Calculated properties

* BiSb<sub>3</sub>Te<sub>6</sub> [R-3m]: the study of doping limits (r²SCAN+rVV10, against HSE06's band edges) n-type doping limit below the conduction-band bottom 0.09 eV, p-type doping limit above the valence-band top -0.45 eV
* Ga<sub>9</sub>As<sub>8</sub>N [P1]: the study of doping limits (r²SCAN, against HSE06's band edges) n-type doping limit below the conduction-band bottom -0.20 eV, p-type doping limit above the valence-band top -0.51 eV, lower doping limit -0.51 eV
* KSi<sub>2</sub>N<sub>3</sub> [Cmc2<sub>1</sub>]: the study of doping limits (r²SCAN, against HSE06's band edges) n-type doping limit below the conduction-band bottom 2.07 eV, p-type doping limit above the valence-band top -0.29 eV
* Na<sub>2</sub>ThSe<sub>3</sub> [C2/m]: the study of doping limits (r²SCAN+rVV10, against HSE06's band edges) n-type doping limit below the conduction-band bottom -0.33 eV, p-type doping limit above the valence-band top 0.44 eV, higher doping limit 0.44 eV
* Be<sub>2</sub>GeSiN<sub>4</sub> [I-4]: the study of doping limits (r²SCAN, against HSE06's band edges) n-type doping limit below the conduction-band bottom 1.26 eV, p-type doping limit above the valence-band top 1.37 eV
* spinel Y<sub>2</sub>MgTe<sub>4</sub>: the study of doping limits (r²SCAN+rVV10, against HSE06's band edges) n-type doping limit below the conduction-band bottom -0.75 eV, p-type doping limit above the valence-band top 0.01 eV, lower doping limit -0.75 eV
* chalcopyrite MgGeAs<sub>2</sub>: the study of doping limits (r²SCAN+rVV10, against HSE06's band edges) n-type doping limit below the conduction-band bottom 0.17 eV, p-type doping limit above the valence-band top 0.14 eV, higher doping limit 0.17 eV
* AgZnGaTe<sub>3</sub> [Cm]: the study of doping limits (r²SCAN+rVV10, against HSE06's band edges) n-type doping limit below the conduction-band bottom 0.436 eV, p-type doping limit above the valence-band top -0.18 eV